{"formula": "RbAc₂PaS₆", "sg": "R3", "xc": "r2SCAN+rVV10", "hole mass (in the ab plane) [m_e]": 3.9, "hole mass (along c) [m_e]": 4.1}
{"formula": "TaMnIrGa", "sg": "F-43m", "xc": "r2SCAN meta-GGA", "gap slope with pressure [meV/GPa]": -7.0, "calculated gap slope with log volume [eV]": 1.78, "calculated least direct gap slope with log volume [eV]": -0.61, "hydrostatic bulk modulus [GPa]": 255}